DFT results

[the study of a defect (r²SCAN+rVV10, against HSE06's band edges, with one trapped carrier's self-interaction removed)] monoclinic HfSnO3 (space group P2_1/c, #14), oxygen-site nitrogen (N(O)): defect formation energy at mid-gap under the most favorable growth conditions = 1.52 eV